Calculated properties

Crystal & Space group & System & Functional & Surface energy [J/m²] \\
\hline
Mg2Zr5O12 & P-1 & (02-1) surface & r2SCAN & 1.05 \\
GeTa4Te4 & Ibam & (110) surface & r²SCAN+rVV10 & 0.16 \\
La2Pt6Si & R-3m & (10-17) surface & LDA & 1.57 \\
TlBiS2 & R-3m & (0001) surface & r2SCAN & 0.19 \\
Ba6Al2Te3O18 & Immm & (001) surface & r2SCAN & 0.88 \\
ScH2Br & R-3m & (0001) surface & r2SCAN & 0.03 \\
Ho3Pt2 & P4/mbm & (210) surface & r2SCAN & 1.22 \\
Zr36O37 & Amm2 & (010) surface & r2SCAN & 2.22 \\
Ta4NbWRe4 & I4/mmm & (102) surface & r2SCAN & 3.60 \\
hcp xenon & - & (10-12) surface & r²SCAN+rVV10 & 0.07 \\
MoCo2Zn & Fm-3m & (111) surface & r2SCAN & 2.68 \\
Ta19Pt3Zn8 & Cm & (001) surface & r2SCAN & 2.38 \\